Compound; Space group; Case; Functional; Remark; Initial-state ΔEB(O 1s), defective minus perfect crystal, for a single atom 3.0 Å from the defect centre (lower signed value of 2 site types there) [eV]; Initial-state O 1s core-level binding energy shift relative to the pristine crystal for an atom 3.0 Å from the defect center (higher value of 2 inequivalent site types at that distance) [eV]; Initial-state ΔEB(O 1s), defective minus perfect crystal, for a single atom 3.3 Å from the defect centre (lower signed value of 2 site types there) [eV]; Initial-state O 1s core-level binding energy shift relative to the pristine crystal for an atom 3.3 Å from the defect center (higher value of 2 inequivalent site types at that distance) [eV]; Initial-state shift in O 1s core-electron binding energy (ΔCEBE) from its perfect-crystal value, for a single atom 3.4 Å from the defect center [eV]; Initial-state shift in O 1s core-electron binding energy (ΔCEBE) from its perfect-crystal value, for a single atom 3.5 Å from the defect center [eV]
HfZrO4; #7; complex formed by F at the O position and Y at the Zr position (F_O–Y_Zr), polar orthorhombic phase, Hf and Zr in alternate (001) planes, charge 0, on the O site with 2 Zr at 2.04 to 2.16 Å and 1 Hf at 2.13 Å; r2SCAN; such values missed their lab check; 0.01; 0.07; -0.12; 0.05; 0.02; 0.05